DFT results

SiO2(101) (α-cristobalite, 4.9 Si-H/nm²), reaction Si-H* + Hf(NEtMe)4 → Si-Hf(NEtMe)3* + HNEtMe (Hf(NEtMe)4 = tetrakis(ethylmethylamido)hafnium), 1.63 nm² slab cell, gas phase at 10 Pa by transition-state theory on r²SCAN+rVV10 (remark: this method missed its lab check on sticking probabilities; with estimated vibrations) -> base-10 logarithm of the per-site net rate in s⁻¹ at 150 °C, assuming no competing reactions -14.6, base-10 logarithm of the per-site net rate in s⁻¹ at 250 °C, assuming no competing reactions -13.0, base-10 logarithm of the per-site net rate in s⁻¹ at 350 °C, assuming no competing reactions -11.9, base-10 logarithm of the per-site net rate in s⁻¹ at 450 °C, assuming no competing reactions -11.1
clean Ru(0001) surface, reaction [C5H7O2]* + HfCp2Me2 → Me* + [C5H7O2]Hf(C5H5)2Me* (HfCp2Me2 = bis(cyclopentadienyl)dimethylhafnium) at a full inhibitor layer of acetylacetone (enol) (bound by Hacac → C5H7O2* + ½ H2; 2.5 per nm²), less one molecule per cell,, 1.57 nm² slab cell, gas phase at 10 Pa by transition-state theory on r²SCAN+rVV10 (remark: not checked against measurements; from a constrained structure, not a true saddle; the product can fall back, so it assumes a further step that takes 1 s; with estimated vibrations) -> base-10 logarithm of the per-site net rate in s⁻¹ at 150 °C, assuming no competing reactions 2.6, base-10 logarithm of the per-site net rate in s⁻¹ at 250 °C, assuming no competing reactions 1.6, base-10 logarithm of the per-site net rate in s⁻¹ at 350 °C, assuming no competing reactions -0.1
clean Cu(111) surface, reaction Ru(tmm)(CO)3 → Ru(tmm)(CO)2* + CO* (Ru(tmm)(CO)3 = tricarbonyl(trimethylenemethane)ruthenium) at a full inhibitor layer of 1-hexene (bound by BuCHCH2 → C6H11* + ½ H2; 2.7 per nm²), 1.48 nm² slab cell, gas phase at 10 Pa by transition-state theory on r²SCAN+rVV10 (remark: not checked against measurements; from a constrained structure, not a true saddle; the inhibitors move aside, over an unknown barrier; the top may be a constrained point on the way into the layer; with estimated vibrations) -> kB T² d ln k/dT for the reaction from the adsorbed state at 250 °C 0.94 eV, log10(ν / s⁻¹) of the reaction out of the adsorbed state at 250 °C 12.1, log10(k/s⁻¹) from the adsorbed state at 250 °C 3.0, log10 kr (reverse reaction, kr in s⁻¹) at 250 °C 4.2, log10 of the gross forward rate per site in s⁻¹ at 250 °C, not corrected for the reverse reaction -4.2
a-HfO2 with a surface OH coverage of 6.7 per nm², HfCl4 adsorbed on a full inhibitor layer of imidazole (bound by imidazole + OH* → C3H3N2* + H2O; 3.3 per nm²), in-plane cell area 1.19 nm² by HSE06-D3(BJ)//r²SCAN+rVV10 (remark: not checked against measurements; one patch of a glass that a learned potential made) -> non-dissociative adsorption energy (negative if bound) -2.38 eV
bare cubic-phase TaN(100) with a distortion, reaction MoCl5 → MoCl4* + Cl* at a full inhibitor layer of butylphosphonic acid (bound by BuPO3H2 → PC4H10O3* + ½ H2; 5.2 per nm²), less one molecule per cell,, 1.54 nm² slab cell, gas phase at 10 Pa by transition-state theory on r²SCAN+rVV10 (remark: not checked against measurements; each molecule is taken to wait as the bound ion; from a constrained structure, not a true saddle; the ideal slab's distortion is peculiar to this cell; the reference layer relaxed to a lower form; the top may be a constrained point on the way into the layer; with estimated vibrations) -> log10 kr (reverse reaction, kr in s⁻¹) at 400 °C 4.9
clean W(110) surface, WF6 adsorbed on a full inhibitor layer of bis(dimethylamino)dimethylsilane (bound by SiMe2(NMe2)2 → SiC4H12N* + C2H6N*; 1.3 per nm²), 1.48 nm² slab cell, gas phase at 10 Pa by transition-state theory on r²SCAN+rVV10 (remark: not checked against measurements; the inhibitors move aside, over an unknown barrier; with estimated vibrations) -> log10 θeq of the intact molecule at 400 °C, neglecting reactions -4.9
bare TiN(100) slab, reaction TiBr4 → TiBr3* + Br* at a full inhibitor layer of aniline (bound by aniline → C6H6N* + ½ H2; 4.5 per nm²), less one molecule per cell,, in-plane cell area 1.78 nm² by optB88-vdW//r²SCAN+rVV10 (remark: not checked against measurements) -> energy change of reaction from isolated reactants to adsorbed products -0.79 eV